Calculated properties

Task: estimate the r2SCAN molecular dynamics result for one impact of a neutral 6.8 eV Xe atom on bare Pt(111) slab (45° off-normal incidence, aimed along a line 1.40 Å from one top-layer Pt atom and 1.12 Å from another, substrate temperature 0 K, depths relative to the highest substrate atom, negative above it) (remark: one trajectory, not a mean).
Answer: kinetic energy of the projectile (at 1.3 fs) 6.86 eV, kinetic energy of the projectile (at 24 fs) 6.90 eV, kinetic energy of the projectile (at 44.4 fs) 6.92 eV, kinetic energy of the projectile (at 64.8 fs) 6.78 eV, kinetic energy of the projectile (at 85.7 fs) 6.28 eV and kinetic energy of the projectile (at 107.9 fs) 5.01 eV